DFT results

r²SCAN ΔSCF on r²SCAN+rVV10 geometries run on amorphous SiO2 with 4.1 Si-CH3 groups/nm², O atom (in C5H2F6O2; bonded to H and C; donating an H bond to O) of reacted hexafluoroacetylacetone (enol) (turned into C6H5F6O2 (with CH3 from the slab, on Si)), 0.69 nm⁻² coverage (remark: not checked against measurements; one small patch, and a learned potential made the glass; other products may be lower) finished: core-level O 1s binding-energy shift (relative to O bonded to H and C in gaseous Hhfac) = -1.85 eV, initial-state part of the O 1s shift (relative to O bonded to H and C in gaseous Hhfac) = -1.18 eV, final-state (screening) part of the O 1s shift (relative to O bonded to H and C in gaseous Hhfac) = -0.67 eV
detailed balance with unit sticking on r²SCAN+rVV10//rev-vdW-DF2 run on NiCp2 adsorbed on Ni(111) (remark: the same calculation in rev-vdW-DF2 missed its lab check on binding energies) finished: desorption rate constant at 200 °C, log10(k/s⁻¹) = 0.0, desorption rate constant at 300 °C, log10(k/s⁻¹) = 2.9, desorption rate constant at 400 °C, log10(k/s⁻¹) = 5.0
PBEsol run on polar orthorhombic (Pca21) ZrO2 with Mg on 6.25% of the cation sites and compensating vacancies on 3.12% of the O sites, (001) film at 0% biaxial strain, one quasi-random Zr30Mg2O62 cell (remark: not checked against measurements) finished: mean high-frequency relative permittivity = 5.33
r²SCAN+SOC + Boltzmann transport with a constant mean free path run on L12 ZrIr3 (Pm-3m), r2SCAN structure (remark: the same calculation in r2SCAN missed its lab check) finished: Hall carrier concentration nH at 295 K (from the magnitude of the mean RH) = 3.78 ×10²² cm⁻³, Hall mobility per nm of mean free path at 295 K = 1.87 cm²/(V s)
rev-vdW-DF2 run on the reaction cyclo[C(CH2CH3)CH2CH2CHCHCH]* → cyclo[C(CH2CH3)CH2CHCHCHCH]* + H* on Mo(321) (remark: this method missed its lab check) finished: transition-state energy relative to the adsorbed reactant = 0.43 eV, ETS − E(gas-phase reactant) = -2.55 eV
LAK + Boltzmann transport with a constant mean free path run on InNi2Lu2 (Cmmm, orthorhombic), r²SCAN geometry, c < a < b setting (remark: the same calculation in r2SCAN missed its lab check; a component's sign depends on the scattering that is assumed; so anisotropic that a polycrystal's value can lie far from the mean) finished: normal Hall coefficient at 295 K (low field along a, negative for n-type conduction) = -4.08 ×10⁻¹⁰ m³/C, low-field Hall coefficient R0 for H ∥ b at T = 295 K = 0.250 ×10⁻¹⁰ m³/C, 295 K low-field ordinary Hall coefficient (B along c, electrons negative, holes positive) = 0.231 ×10⁻¹⁰ m³/C, ordinary RH at 295 K (low-field limit, directional average, negative if electron-like) = -1.20 ×10⁻¹⁰ m³/C
r²SCAN + Boltzmann transport run on hcp Ru(10-11) with 16.2 O atoms per nm², deposited at random and annealed, mean of 2 samples, cut with its top layer 0.34 Å above the next, 105 Å² surface cell (remark: this method missed its lab check) finished: complement of the specularity parameter, 1 - p (0 for specular scattering) = 0.865, thickness-normalized surface resistivity contribution, Δρ·t per surface, thick film, current-direction average = 7.80 μΩ cm nm, Δρ·d per surface, thick-film limit, I ∥ [1-210] = 7.18 μΩ cm nm, Δρ·d per surface, thick-film limit, I ∥ [10-1-2] = 8.42 μΩ cm nm
HSE06 on r²SCAN geometries run on a-InGaZnO4, O atom (bonded to 1 In and 3 Zn; 2.57 Å from the defect) at an O vacancy holding two H (charge 0; as two H on metals; the missing O was bonded to 2 In, 1 Ga and 1 Zn; nearest metals Ga at 2.1 Å, In at 2.2 Å, Zn at 2.3 Å, In at 2.5 Å and Zn at 3.2 Å) (remark: such values missed their lab check; a learned potential made the glass) finished: ¹⁷O quadrupole coupling constant (C_Q) = -2.76 MHz